Calculated properties

Formula & Case & Method & Remark & E_f(Ni_Si) referenced to solid Si and FM bulk Ni [eV] & Impurity segregation energy, E(this site) − E(same site type 4.6 Å deep) [eV] \\
\hline
Ni_Si defect 0.5 Å beneath the Si/Ti-terminated (131) surface of C54 TiSi₂ & axes a < b < c, Ni relaxes off the site & r2SCAN+rVV10 on rescaled rev-vdW-DF2 geometries & the same calculation in rev-vdW-DF2 missed its lab check on pure metals; metastable, as a structure with a displaced host atom lies lower & 0.43 & -0.82 \\